Computed values

## Ca2PdAu (space group P4/mmm)
N12 results
electronic DOS in a window of about ±0.4 eV centered on the Fermi energy: 0.462 states/eV per atom

## Mg4Au5Cu (space group #123), Mn incorporated on the Mg sublattice (Mn_Mg) (14-fold site), doped with 12.5% manganese
AM05 results
electronic DOS in a window of about ±0.4 eV centered on the Fermi energy: 0.307 states/eV per atom
spin polarization around the Fermi energy: -12.16 %
total spin moment ms of the cell: 4.096 Bohr magnetons
maximum site-projected spin moment: 3.903 Bohr magnetons

## CaZn4Ge3 (space group #123), neutral Ca monovacancy (V_Ca), supercell of 32 atoms
BEEF-vdW results
electronic DOS in a window of about ±0.4 eV centered on the Fermi energy: 0.219 states/eV per atom

## Y2PtN2 (space group #139), neutral interstitial Pt (Pt_i), supercell of 25 atoms
r2SCAN+SOC results
electronic DOS in a window of about ±0.4 eV centered on the Fermi energy: 0.131 states/eV per atom